Relaxed structures from a DFT study of the reaction Ni(CH2CHCH2)(Cp)* → Ni(CH2CHCH)(Cp)* + H* on Ni/Si-terminated NiSi(111) precovered with 2.6 N(CH3)2 per nm²

They can include metastable forms and reference structures, such as a clean host or a free molecule. Learned potentials proposed many of the starting structures, and made any amorphous part.

A slab (C6H18N3Ni42Si48), relaxed in rev-vdW-DF2 with the first 51 atoms held:
117
Lattice="12.2077 0 0 -3.6401 9.4845 0 0 0 27.5" pbc="T T F"
Si 10.925 0.632 6
Si 5.643 3.794 6
Si 0.36 6.955 6
Ni 10.224 2.833 6.214
Ni 4.942 5.995 6.214
Ni -0.341 9.156 6.214
Si 5.426 0.475 6.349
Si 0.144 3.637 6.349
Si 7.069 6.798 6.349
Si 1.746 1.488 6.425
Si 8.671 4.65 6.425
Si 3.389 7.811 6.425
Ni 3.874 2.291 6.56
Ni -1.409 5.453 6.56
Ni 5.516 8.614 6.56
Si 8.455 1.331 6.774
Si 3.172 4.492 6.774
Si -2.11 7.654 6.774
Ni 6.365 2.25 7.511
Ni 1.083 5.412 7.511
Ni 8.008 8.573 7.511
Ni -0.119 1.743 7.78
Ni 6.806 4.905 7.78
Ni 1.523 8.066 7.78
Si 9.998 2.662 8.517
Si 4.716 5.824 8.517
Si -0.567 8.985 8.517
Ni 2.372 1.702 8.731
Ni 9.297 4.863 8.731
Ni 4.015 8.025 8.731
Si 6.102 0.357 8.942
Si 4.499 2.505 8.866
Si 0.82 3.518 8.942
Si -0.783 5.667 8.866
Si 7.745 6.68 8.942
Si 6.142 8.828 8.866
Ni 8.229 1.16 9.077
Ni 2.947 4.321 9.077
Ni -2.336 7.483 9.077
Si 0.603 0.2 9.291
Si 7.528 3.361 9.291
Si 2.246 6.522 9.291
Ni 10.721 1.119 10.028
Ni 5.438 4.28 10.028
Ni 0.156 7.441 10.028
Ni 4.236 0.612 10.296
Ni -1.046 3.773 10.296
Ni 5.879 6.934 10.296
Si 2.147 1.531 11.033
Si 9.072 4.692 11.033
Si 3.789 7.854 11.033
Ni 6.711 0.555 11.242
Ni 1.433 3.732 11.24
Ni 8.351 6.89 11.24
Si 8.858 1.353 11.425
Si 3.586 4.522 11.442
Si -1.708 7.668 11.413
Si 5.15 2.378 11.475
Si -0.114 5.541 11.488
Ni 2.038 6.312 11.545
Si 6.805 8.706 11.454
Ni 0.381 0.012 11.57
Ni 7.315 3.164 11.564
Si -0.308 2.223 11.754
Si 6.599 5.378 11.764
Si 1.309 8.538 11.805
Ni -0.804 9.475 12.54
Ni 9.783 3.142 12.582
Ni 4.431 6.261 12.763
Ni 4.918 8.941 12.832
Ni 3.274 2.664 12.888
Ni -2.011 5.779 12.853
Si 6.54 0.258 13.638
Si 1.23 3.484 13.615
Si 8.137 6.579 13.605
Ni 7.386 8.844 13.644
Ni 5.771 2.491 13.658
Ni 0.423 5.723 13.715
Si 2.485 6.588 13.841
Si 0.938 0.065 13.928
Ni -0.492 1.867 13.922
Si 7.877 3.216 13.944
Ni 6.432 4.994 13.918
Si 9.515 1.22 14.001
Si -1.113 7.575 14.007
Ni 1.045 8.289 14.018
Si 4.17 0.995 14.233
Si -1.157 4.121 14.319
Si 4.259 4.241 14.263
Si 5.814 7.31 14.304
H 1.819 4.096 16.023
N -1.525 4.162 16.019
N 3.923 4.285 15.987
H 9.663 6.004 15.967
N 5.6 7.426 16.03
H 3.511 7.125 16.11
H -0.446 2.393 16.427
H 5.969 4.607 16.421
H 7.674 7.562 16.408
C 2.701 3.832 16.625
C 9.916 5.204 16.676
C 4.31 7.649 16.656
H 4.046 8.727 16.691
H 2.695 2.734 16.795
C -1.104 3.115 16.937
C 5.052 4.248 16.912
C 6.715 7.738 16.914
H 8.97 4.802 17.09
H 6.694 8.799 17.234
H 10.234 2.554 17.334
H 5.242 3.218 17.276
H -1.714 5.649 17.509
H 2.586 4.327 17.607
H 4.32 7.265 17.691
H -0.555 3.549 17.795
H 4.852 4.892 17.788
H 6.67 7.104 17.82
